Computed values

With r²SCAN, we obtain for ZrNbAu (P4/nmm) a mean imaginary dielectric constant ε₂ due to interband transitions at wavelengths of 800 to 2500 nm of 30. Calculations on Mg6Ni5 (Immm) with r²SCAN yield an average Bader volume of Mg of 6.1 Å³ and an average Bader volume of Ni of 25.6 Å³. Calculations on tetragonal SrPdAgGe2 (#119) with r²SCAN yield a V/N of 20.6 Å³/atom. With r2SCAN+rVV10, we obtain for monoclinic Cs3Rb2AgCl6 (#12) an electron eff. mass (14° off the (100) normal) of 0.45 mₑ and a conduction-band effective mass normal to that direction of 0.46 mₑ. Calculations on Ti2MoAu (P4/mmm) with r²SCAN yield a Ti 3d partial density of states at the Fermi level per eV per Ti atom of 0.90, a Mo 4d partial density of states at the Fermi level per eV per Mo atom of 0.54 and an Au 5d partial density of states at the Fermi level per eV per Au atom of 0.14. With r²SCAN, we obtain for Li2MnPuSe4 (P2/m) a Li–Se nearest-neighbor distance of 2.73 Å, a Mn–Se nearest-neighbor distance of 2.73 Å and a Pu–Se nearest-neighbor distance of 2.79 Å. Calculations on monoclinic AcBeNpN3 (#11) with r²SCAN yield a magnetic moment per atom of 0.00 μ_B/atom. With r2SCAN+U, we obtain for trigonal AgFeCr2O8 (#164) a magnitude of the Cr quadrupole coupling constant of 0.503 MHz and a highest zero-field quadrupole resonance frequency of the Cr nuclei of 0.251 MHz.